DFT results

Crystal  Space group  Method  Average Bader charge of La [e]  Average Bader charge of Sn [e]  Average Bader charge of Se [e]
La<sub>5</sub>Sn<sub>2</sub>Se<sub>2</sub> (lanthanum tin selenide)  No. 64  r2SCAN+rVV10  1.25  -1.61  -1.52